orthorhombic Cu5RhMo2 (space group Amm2) was studied in PET-OMat-S (machine-learned potential) (remark: without LO-TO splitting), where its highest-frequency Γ mode without LO–TO splitting equals 242 cm-1.